compound; case; method; remark; Al 2p XPS peak position in binding energy (EF = 0, calibrated to one measured peak) [eV]
amorphous Al2O3 capacitor with TaN(001) electrodes; "Al atom (bonded to 6 O at 1.85 to 2.18 Å; 3.8 Å into the amorphous Al2O3 from the electrode's outer plane) in a stack"; r2SCAN ΔSCF; "atoms' shifts narrowly missed their lab check; one small model of the interface; the stack has a lower, rebuilt form; the oxide's binding energies are probably too high"; 75.94
TiN(001)/a-Al2O3/TiN(001) stack with 5.2 extra O atoms per nm²; "added Al atom (bonded to 6 O at 1.89 to 2.11 Å; 2.1 Å into the amorphous Al2O3 from the electrode's outer plane) at Al on N's site (2.1 Å into the amorphous Al2O3 from the electrode's outer plane) in a stack"; r2SCAN ΔSCF; "atoms' shifts narrowly missed their lab check; one small model of the interface; the stack has a lower, rebuilt form; includes a wider rearrangement of the stack; atoms move off their sites; the oxide's binding energies are probably too high"; 75.55
Hf0.5Zr0.5O2 (orthorhombic) between TiN(111) contacts; "added Al atom (bonded to 3 O at 1.83 to 1.92 Å and 1 Ti at 2.88 Å; 2.8 Å into the orthorhombic Hf0.5Zr0.5O2 from the electrode's outer plane that the polarization points towards) at Al on Zr's site (2.8 Å into the orthorhombic Hf0.5Zr0.5O2 from the electrode's outer plane that the polarization points towards) in a stack"; PBEsol ΔSCF on r2SCAN geometries; "atoms' shifts narrowly missed their lab check; one small model of the interface; the stack's own moments are left out; a final state screened by an electron from the metal, up to 1 eV under the poorly screened one; the oxide's binding energies are probably too high"; 74.56